Computed values

AlAg₂LaMg (space group I4̄m2), using the MgLaCu₂Al cell parameters; PET-OMat-S (machine-learned potential) (remark: without LO-TO splitting); ω_max(Γ): 319 cm⁻¹
Sc4HfZrCo6 (space group I4/mmm); SevenNet-0 (machine-learned potential) (remark: without LO-TO splitting); ω_max(Γ): 225 cm⁻¹
Mo₅Ta (space group P3̄m1); PET-OMat-S (machine-learned potential) (remark: without LO-TO splitting); ω_max(Γ): 231 cm⁻¹
CuFeN (space group P4/nmm); r2SCAN (remark: doubtful; without LO-TO splitting); ω_max(Γ): 537 cm⁻¹